{"compound": "hexagonal PdSrO3", "space_group": "P63mc", "method": "r2SCAN", "mean Bader basin volume (Sr) [Å³]": 17.8, "mean Bader basin volume (Pd) [Å³]": 11.0, "mean Bader basin volume (O) [Å³]": 13.6}
{"compound": "tetragonal RhFe2Ti3", "space_group": "P4/mmm", "method": "r2SCAN", "mean Bader basin volume (Ti) [Å³]": 9.8, "mean Bader basin volume (Fe) [Å³]": 16.6, "mean Bader basin volume (Rh) [Å³]": 19.9}
{"compound": "orthorhombic Al5Ru6Mn", "space_group": "Cmmm", "method": "r2SCAN", "mean Bader basin volume (Mn) [Å³]": 9.8, "mean Bader basin volume (Ru) [Å³]": 20.7, "mean Bader basin volume (Al) [Å³]": 5.0}
{"compound": "trigonal MnCuAsO6", "space_group": "P-31c", "method": "r2SCAN+U", "mean Bader basin volume (Cu) [Å³]": 8.3, "mean Bader basin volume (Mn) [Å³]": 6.4, "mean Bader basin volume (As) [Å³]": 5.7, "mean Bader basin volume (O) [Å³]": 10.8}
{"compound": "cubic In2YLa", "space_group": "Fm-3m", "method": "r2SCAN", "mean Bader basin volume (La) [Å³]": 25.4, "mean Bader basin volume (Y) [Å³]": 19.4, "mean Bader basin volume (In) [Å³]": 35.0}
{"compound": "Na3LaHo2Se6", "space_group": "C2/m", "method": "r2SCAN+rVV10", "mean Bader basin volume (Na) [Å³]": 9.6, "mean Bader basin volume (La) [Å³]": 21.5, "mean Bader basin volume (Ho) [Å³]": 16.1, "mean Bader basin volume (Se) [Å³]": 38.0}
{"compound": "Cs6Au2ClF3", "space_group": "C2/m", "method": "r2SCAN+rVV10", "mean Bader basin volume (Cs) [Å³]": 36.5, "mean Bader basin volume (Au) [Å³]": 38.0, "mean Bader basin volume (Cl) [Å³]": 37.8, "mean Bader basin volume (F) [Å³]": 18.6}
{"compound": "tetragonal RhY5Se4", "space_group": "I4/mmm", "method": "r2SCAN", "mean Bader basin volume (Y) [Å³]": 16.1, "mean Bader basin volume (Rh) [Å³]": 33.0, "mean Bader basin volume (Se) [Å³]": 31.6}